First-principles data

Task: estimate the r2SCAN+D4 result for a sheet of C (remark: doubtful).
Answer: E_vac − EF 4.27 eV

Task: estimate the PBE result for a sheet of TiSeTe (on the lattice of HfSeTe) (remark: doubtful).
Answer: E_vac − EF 4.93 eV

Task: estimate the optB88-vdW result for a 2D sheet of ReMoSe4 (+2.25% uniaxial strain along the shortest lattice vector).
Answer: E_vac − EF 4.51 eV

Q: What does r2SCAN give for a 2D sheet of SnHfSSe3?
A: The E_vac − EF is 6.10 eV.